DFT results

silicon ditelluride (Ibam, No. 72)
functional: rSCAN
remark: doubtful: it includes the strain energy of another functional's geometry
formation energy: -0.1 eV/atom

Ba6IrPtAu2 (R3, No. 146)
functional: HSE06
formation energy: -0.5 eV/atom

BaBrI (P-62m, No. 189)
functional: PBEsol
formation energy: -2.2 eV/atom

TiNb3S8 (P-3m1)
functional: r2SCAN+rVV10
remark: doubtful: it includes the strain energy of another functional's geometry
formation energy: -1.3 eV/atom